Calculated properties

crystal; space group; system; theory; remark; E_surf [J/m^2]
K3In2Br5; I4/mmm; (110) surface, 9.8 Å film; r²SCAN; -; 0.11
Cd2Pb4Se5Te; P-3m1, no. 164; (10-10) slab, t_film = 3.7 Å; LAK; doubtful: it includes the strain energy of another functional's geometry; 0.33
BaPb3; R-3m; (0001) surface, 14.3 Å film; DFT-LDA; doubtful: it includes the strain energy of another functional's geometry; 0.46
AlZn2NO2; Cmc2_1, no. 36; (1 0 0) slab, t_film = 14.2 Å; WC; doubtful: it includes the strain energy of another functional's geometry; 0.86
Pd3Se; Cmcm, no. 63; (1 0 0) slab, t_film = 3.8 Å; GGA-PBEsol; -; 1.56
Co3Ta; P6_3/mmc, no. 194; (10-10) slab, t_film = 8.8 Å; HSE; doubtful: it includes the strain energy of another functional's geometry; 0.80
Ag2RhMg3; P4/mmm, no. 123; (1 0 1) slab, t_film = 9.1 Å; r²SCAN; -; 1.32
Co3Cr; P6_3/mmc, no. 194; (0001) slab, t_film = 3.9 Å; r²SCAN; doubtful: it includes the strain energy of another functional's geometry; 2.27
Al8Rh2Fe; Immm, no. 71; (0 0 1) slab, t_film = 16.0 Å; HSE; "not the ground state; doubtful: it includes the strain energy of another functional's geometry"; 1.85
Sn2MgAs2; R-3m, no. 166; (11-20) slab, t_film = 6.1 Å; r²SCAN; -; 0.54
Ir3Pt; P4/mmm; (110) surface, 9.6 Å film; r²SCAN; -; 2.85
YMg2Sr; P4/mmm, no. 123; (1 1 0) slab, t_film = 8.4 Å; r²SCAN; -; 0.74